DFT results

- Si2CGe in Cm, -3.6% biaxial strain in the (010) plane: GGA-PBE (remark: doubtful) energy relative to the unstrained structure 35.88 meV atom⁻¹
- rhombohedral KNbO3 in R3m, -2.4% uniaxial strain along [11-20]: optB88-vdW energy relative to the unstrained structure 4.040 meV atom⁻¹, stress along the uniaxial loading direction (positive for tension) -4.131 GPa